First-principles data

At the rev-vdW-DF2 level, Mo(110) with adsorbed CCCHCHCCC shows a net Bader charge on the adsorbate of -2.92 e, a work function change on adsorption (one adsorbate per 1.12 nm²) of -0.28 eV and a highest harmonic wavenumber of the adsorbate of 3053 cm-1. At the DFT (LDA) level, perovskite-type CaHfO3 ((111) film at 0% biaxial strain, space group P21/c, pseudocubic axes a ≤ b ≤ c) (remark: the same calculation in r2SCAN+rVV10 missed its lab check; r2SCAN+rVV10 missed a lab check of how strain shifts anatase's soft mode) shows a soft-mode frequency along a of 82 cm-1, a soft-mode frequency along b of 181 cm-1, a soft-mode frequency along c of 181 cm-1, a soft-mode share of the ionic permittivity along a of 0.38, a soft-mode share of the ionic permittivity along b of 0.26 and a soft-mode share of the ionic permittivity along c of 0.26. According to r²SCAN on r²SCAN+rVV10 geometries, the reaction Si-O + H2 → Si-H + H-O of one molecule with one Si-O bond in fluorosilicate glass (SiOF) with 7% F (modelled as Si36F8O68) (at one 1.62 Å bond picked as typical, with the attacked Si bonded to 4 O, and the leaving O to 2 Si at an angle of 128° to the bond) (remark: barely checked against measurements; the glass is a bond-switching model; probably about 0.2 eV too low, to judge by coupled cluster on molecules; a higher saddle may lie on the way) has a transition-state energy (relative to the free gas and the empty glass) of 2.79 eV and an activation barrier (from the molecule's lowest state beside the bond) of 2.84 eV. According to DFT-HSE06, wurtzite AlN co-doped with Zn (25% of cation sites) and W (8.33% of cation sites) (stress-free, one quasi-random Al32Zn12W4N48 cell, single domain) (remark: the same calculation in r2SCAN+rVV10 missed its lab check) has a piezoelectric constant d33 of 5.7 pm/V, a piezoelectric constant d31 of -2.2 pm/V, a piezoelectric constant d15 of -2.6 pm/V and a piezoelectric constant d33,f of a clamped film (along c) of 4.22 pm/V. According to RPBE, the Σ39 (752)[-111] symmetric tilt grain boundary in CsCl-type NiAl (remark: not checked against measurements; the cut leaves faces that lie above the crystal's plain ones) has a work of separation of 2.41 J/m². At the RPBE-D3//r²SCAN+rVV10 level, SiMe3Cl adsorbed on fluorinated rutile SnO2(110), with 4.7 terminal F and 4.7 bridging F per nm² (coverage 0.78 per nm², intact) (remark: not checked against measurements; depends on the slab's thickness) shows an adsorption energy (negative if bound) of -0.45 eV. According to rev-vdW-DF2, the transition state for diffusion of H into the stepped Ru(10-15) surface (1.0 H atoms/nm², between its most stable site on the surface and that up to 2.15 Å deep) has a vibrational frequency of H in the fixed host (lower of two modes across the path) of 1534 cm⁻¹ and a vibrational frequency of H in the fixed host (higher of two modes across the path) of 1689 cm⁻¹. According to HSE06 (relaxed in HSE06), a +2 charged peroxide defect (self-trapped holes) in amorphous Ga2O3 (on atoms within a few Å of an O site at the top of the valence band, originally bonded to Ga at 1.78 Å, Ga at 1.78 Å) (remark: a learned potential made the glass; not checked against measurements, and a related check on crystals missed; one site in one model) has an effective correlation energy U of -0.65 eV. At the rev-vdW-DF2 level, the reaction CN* → C* + N* on Si/Ti-terminated C54-TiSi2(131) (axes a < b < c) (remark: not checked against measurements; the surface itself rearranges) shows a reaction energy (each species adsorbed separately) of -0.50 eV. At the DFT-r2SCAN level, an unsupported 2.95-nm-thick nanosheet with (110) faces, made of ruthenium aluminide (RuAl) (Pm-3m, #221) (14 atomic layers) (remark: not checked against measurements; magnetic here, unlike the bulk, perhaps spuriously) shows an excess energy over the bulk crystal (0 K) of 0.137 eV/atom and an excess energy per nominal surface area (0 K) of 2.45 J/m². According to RPBE, the W adatom on bcc W(110) (ideal cut) (remark: not checked against measurements) has a formation energy (against the bulk) of 1.13 eV. According to transition-state theory on HSE06-D3(BJ)//r²SCAN+rVV10, the ligand transfer O* + NbCl5 → O-NbCl4* + Cl*, which hands Cl to a top Hf atom (originally bonded to 6 O) on unmodified (-111) face of monoclinic-phase HfO2 (1.31 nm² cell) (remark: not checked against measurements; a higher saddle may lie on the way) has a log10 of the rate constant of crossing the barrier in s⁻¹ (from the adsorbed state, 150 °C) of 8.1, a log10 of the rate constant of crossing the barrier in s⁻¹ (from the adsorbed state, 250 °C) of 8.9 and a log10 of the rate constant of crossing the barrier in s⁻¹ (from the adsorbed state, 350 °C) of 9.5. At the PBE0-D3(BJ)//ωB97X-D3(BJ) level, the gas-phase dissociative ionization e⁻ + Ga(MeCp)Me2 → GaMe2⁺ + MeCp + 2 e⁻ (remark: not checked against measurements) shows a thermochemical threshold energy at 0 K of 8.74 eV. According to DD-RSH-CAM (Thomas-Fermi range), amorphous In-Mg oxide (In:Mg = 5:1) (remark: a learned potential made the glass; not checked against measurements; this method's gaps are too wide, to judge by measurements on In-Ga-Zn oxides; larger cells give narrower gaps) has a calculated gap with tail states of 3.55 eV. At the rev-vdW-DF2 level, the reaction Ni(Cp)* + O* → Ni* + cyclo[CH(O)CHCHCHCH]* on Ni(111) (remark: this method puts whole depositions too far uphill) shows a reaction energy (each species adsorbed separately) of 1.22 eV. At the optB88-vdW//rev-vdW-DF2 level, the reaction CHC* → CH* + C* on Al-terminated θ-CuAl2(001) (remark: the same calculation in rev-vdW-DF2 missed its lab check; the surface itself rearranges) shows an activation barrier from the adsorbed reactant of 0.95 eV. At the r²SCAN-D4//ωB97X-D3(BJ) level, the gas-phase dissociative electron attachment e⁻ + ScCl3(NH3) → ScCl2(NH3) + Cl⁻ (remark: not checked against measurements) shows a thermochemical threshold energy at 0 K of 1.77 eV. According to LAK on r²SCAN geometries, a Ga atom (bonded to 4 O; 3.72 Å from the defect) at interstitial H (charge -1; as H on metal; nearest metals In at 1.8 Å, Zn at 2.1 Å, In at 2.8 Å, Ga at 3.1 Å and Zn at 3.3 Å) in a-InGaZnO4 (cooling rate 270 K/ps) (remark: such values missed their lab check; a learned potential made the glass; usually not the lowest form at this charge; includes a lasting rearrangement of the glass) has a quadrupole coupling C_Q of ⁷¹Ga of 17.5 MHz. At the ωB97M-V//ωB97X-D3(BJ) level, gaseous SeI3 (name: selenium triiodide) shows a I 5p share of the orbital emptied by vertical ionization of 66 %, a Se 4p share of the orbital emptied by vertical ionization of 27 %, a Se 4s share of the orbital emptied by vertical ionization of 5 % and a root-mean-square radius of the orbital emptied by vertical ionization of 2.6 Å. At the DD-PBE0 on HSE06 geometries level, a native O interstitial in cubic yttrium(III) oxide (charge -1, spin 1/2, about C1 symmetry, nucleus: Y with 6 O at 2.24 to 2.30 Å, 4.21 Å from the atom with the most spin) (remark: this charge is never the stable one) shows a net spin on the atom (in its Voronoi cell) of 0.003 electrons. According to ωB97M-V//ωB97X-D3(BJ), the reaction AuCl(N2)(g) + e⁻ → AuCl⁻(g) + N2⁺(g) + e⁻ (remark: not checked against measurements; unsure, as CCSD(T) disagrees) has a thermochemical threshold energy at 0 K of 15.03 eV. According to DFT-HSE06, an O vacancy with added F near the interface of amorphous Al2O3 on bixbyite In2O3(001) (4.7 Å into the bixbyite In2O3 from interface 1) (remark: one site in one model; shallow levels aren't counted) has a stable charge across the gap of bixbyite In2O3 of 1 e. At the harmonic transition-state theory on r²SCAN+rVV10//rev-vdW-DF2 level, the reaction MoOCl* → MoCl* + O* on Si-terminated Mo5Si3(110) (remark: the same calculation in rev-vdW-DF2 missed its lab check on barriers; the saddle has no imaginary mode on a rigid slab) shows a log10 of the forward rate constant in s⁻¹ (200 °C) of 11.0, a log10 of the forward rate constant in s⁻¹ (300 °C) of 11.4, a log10 of the forward rate constant in s⁻¹ (400 °C) of 11.7 and a log10 of the backward rate constant in s⁻¹ (300 °C, per site at unit coverages) of 8.0. According to DFT-r2SCAN, Ag (Fm-3m) (in tension along [110], other stresses relaxed) has a transverse strain (perpendicular to the load and to [001], at 8.8% tensile strain) of 1.1 % and a transverse strain (perpendicular to the load and to [001], at 10% tensile strain) of 1.4 %. At the r²SCAN+rVV10//PBE0-D3(BJ) level, the gas-phase reaction NHCHCHNH → NHCHCN + H2 (remark: not checked against measurements) shows a reaction enthalpy at 298 K of 80.0 kJ/mol. According to a collision-limit estimate on ωB97M-V//PBE0-D3(BJ), the gas-phase reaction YCp3(NH3) → YCp3 + NH3 (remark: not checked against measurements) has a log10 of an upper bound on the high-pressure rate constant in s⁻¹ (200 °C) of 8.5, a log10 of an upper bound on the high-pressure rate constant in s⁻¹ (300 °C) of 9.9 and a log10 of an upper bound on the high-pressure rate constant in s⁻¹ (400 °C) of 10.9. According to HSE06 ΔSCF, an O atom (bonded to 2 Si at 1.64 Å with an angle of 134°; 3.1 Å from the defect's centre; 0.8 Å into the amorphous SiO2 from the Si/SiO2 interface at the channel's upper face) at interstitial H (charge -1; 2.2 Å into the amorphous SiO2 from the Si/SiO2 interface at the channel's upper face) in a stack of HfO2/SiO2/Si(001) (remark: atoms' shifts narrowly missed their lab check; one small model of the interface; includes a wider rearrangement of the stack) has a core-level O 1s binding-energy shift (relative to the mean line inside the amorphous SiO2 on the channel's upper face without the defect) of -0.58 eV. At the ωB97M-V//ωB97X-D3(BJ) level, the appearance of S⁺ from gaseous FeS2 under electron impact (co-products: FeS + 2 e⁻) (remark: not checked against measurements; a ground state's spin is unsure; spin-contaminated) shows a thermochemical threshold energy at 0 K of 13.32 eV. At the DFT-PBEsol level, RhNb (Pmma, #51) (remark: not checked against measurements; the lattice has imaginary phonons at 295 K in one or more functionals) shows a product ρλ of resistivity and mean free path (constant mean free path, along a) of 11.1 ×10⁻¹⁶ Ω m², a product ρλ of resistivity and mean free path (constant mean free path, along b) of 6.43 ×10⁻¹⁶ Ω m², a product ρλ of resistivity and mean free path (constant mean free path, along c) of 7.27 ×10⁻¹⁶ Ω m² and a product ρλ of resistivity and mean free path (constant mean free path, averaged over directions) of 7.83 ×10⁻¹⁶ Ω m². At the optB88-vdW//rev-vdW-DF2 level, the reaction Rh(C2H4)2(Cp)* → Rh(cyclo[CCHCHCHCH])(C2H4)2* + H* on Rh(111) precovered with 5.1 O per nm² (1.57 nm² cell) (remark: the same calculation in rev-vdW-DF2 missed its lab check on clean surfaces' barriers; any barrier to entering the layer is left out) shows an energy of the transition state relative to the gas-phase reactant of -0.96 eV. At the harmonic transition-state theory on RPBE//rev-vdW-DF2 level, the elementary step TiBr4* + H* → TiBr3* + HBr* on TiSi(210) with Si termination (b < c < a setting) (remark: the barrier may be too low, as DFT didn't follow the whole path) shows a log10 of the forward rate constant in s⁻¹ (200 °C, per site at unit coverages) of -1.1, a log10 of the forward rate constant in s⁻¹ (300 °C, per site at unit coverages) of 1.4, a log10 of the forward rate constant in s⁻¹ (400 °C, per site at unit coverages) of 3.1 and a log10 of the backward rate constant in s⁻¹ (300 °C, per site at unit coverages) of 5.7. According to r²SCAN+rVV10, tetragonal (P42/nmc) ZrO2 co-doped with 3.12 at.% Ga and 3.12 at.% Nb (cation basis) (stress-free, one quasi-random Zr30GaNbO64 cell) (remark: not checked against measurements) has a Hill bulk modulus of 191 GPa and a Hill shear modulus of 67 GPa.